RPBE predicts that a sheet of NbWS2Se2 (-1.5% biaxial strain in its plane) has a mean density of states in a window of roughly ±0.2 eV centred on E_F of 0.584 states/eV per atom.
revTPSS predicts that Ti3Ru2Al3 (space group Pmm2) has a volume per atom of 15 Å3/atom.